First-principles data

## GeSeS in P2_1/c, fluorine-on-sulfur substitution (F(S)), at the defect's most favorable μ limit
r2SCAN+rVV10 with HSE06 band edges results
E_form (EF at midgap): 1.22 eV